Formula  Space group  Functional  Remark  Result
As<sub>2</sub>Nb<sub>5</sub>P<sub>4</sub>Ta  P1  PBEsol  -  G<sub>VRH</sub> 112.0 GPa; Young's modulus E in the Hill approximation 282.2 GPa; highest Γ-point phonon frequency of the simulation cell 400.9 cm⁻¹; Nb<sub>3</sub>AsP<sub>2</sub>–Ta<sub>3</sub>AsP<sub>2</sub> mixing energy (Fdd2 endmembers as reference) -0.925 meV/atom; ν (Hill average) 0.260; polycrystalline P-wave velocity 6.604 km/s
LaIrGe  P-6m2  PET-OMat-S (machine-learned potential)  -  G<sub>VRH</sub> 7.60 GPa; Young's modulus E in the Hill approximation 22.18 GPa; single-crystal elastic constant C11 146.0 GPa; single-crystal elastic constant C12 142.9 GPa; single-crystal elastic constant C13 67.33 GPa; single-crystal elastic constant C33 84.28 GPa
Fe<sub>3</sub>InSn<sub>2</sub>  P6/mmm  HSE06  not the ground state; doubtful  G<sub>VRH</sub> 46.77 GPa; Young's modulus E in the Hill approximation 115.5 GPa; single-crystal elastic constant C11 155.0 GPa; single-crystal elastic constant C12 49.62 GPa; single-crystal elastic constant C13 20.01 GPa; single-crystal elastic constant C33 165.4 GPa
NiTiZr<sub>2</sub>  P4/mmm  PET-OMAD-S (machine-learned potential)  -  G<sub>VRH</sub> 33.63 GPa; Young's modulus E in the Hill approximation 91.46 GPa; single-crystal elastic constant C11 155.4 GPa; single-crystal elastic constant C12 89.89 GPa; single-crystal elastic constant C13 94.37 GPa; single-crystal elastic constant C33 119.0 GPa